First-principles data

HSE06 run on an O vacancy with 2 N in place of 2 O beside it near the interface of amorphous HfO2 on amorphous In2O3, 0.6 Å into the amorphous In2O3 from interface 1 (remark: one site in one model; the glass itself may hold the carrier; the defect moves or rebonds away from this site; includes a wider rearrangement of the stack; an unsure charge correction; this method missed its lab check) finished: transition level above valence band of amorphous In2O3 (+6/+3) = 1.82 eV